First-principles data

Compound	Space group	Case	Method	Remark	top zone-centre optical mode [cm-1]
CdMg$_{3}$S$_{2}$Te$_{2}$	Pm, #6	-	r²SCAN	without LO-TO splitting	348
ordered Hf$_{0.5}$Zr$_{0.5}$Au	P4mm, #99	-	r²SCAN	without LO-TO splitting	199
magnesium germanium nitride (MgGeN$_{2}$)	R3m, #160	-	GGA-PBEsol	without LO-TO splitting	822
PtCoSi	P4/nmm, #129	-	HSE	without LO-TO splitting	457
cobalt digermanide (CoGe$_{2}$)	Fm$\bar{3}$m, #225	-	DFT-LDA	without LO-TO splitting	223
LaAlSe$_{2}$	Pmn2$_{1}$, #31	-	HISS	without LO-TO splitting	362
AlSe	R-3m	on the lattice of AlTe	rev-vdW-DF2	without LO-TO splitting	412
Y6In2GaP3	C2/m	-	PET-OMat-S (machine-learned potential)	without LO-TO splitting	304